Calculated properties

Compound	Symmetry	System	observed	Method	Result
ordered La₃As₁.₅P₀.₅	Cm	+1.5% uniaxial strain along [100], other dimensions held	-	HSE06 hybrid DFT	DOS within ~0.2 eV of E_F 0.490 states/eV per atom; energy difference ΔE with respect to the unstrained lattice 1.594 meV atom⁻¹; axial stress under uniaxial loading (tensile positive) 0.968 GPa
BeZn₂Te₃	Imm2	-	-	DFT (PBEsol)	volume per atom 25.8 Å³ per atom
Y₂InP	R3̄m	-	-	HSE06 hybrid DFT	DOS within ~0.2 eV of E_F 0.367 states/eV per atom; mean magnitude of the group velocity on the Fermi surface 6.508 10⁵ m/s
CaGa2Se4	Cccm	-	CaGa2Se4 (BaIn2Se4 type, Fddd): density 4.68 g/cm³ (directly measured density)	r2SCAN meta-GGA	volumetric mass density 4.612 g cm⁻³; avg. NN distance r_NN 2.512 Å; unit-cell edge length a 6.279 Å; lattice constant b 10.65 Å; c 10.67 Å; mean separation ⟨d⟩ between selenium and its 2 closest neighbors 2.423 Å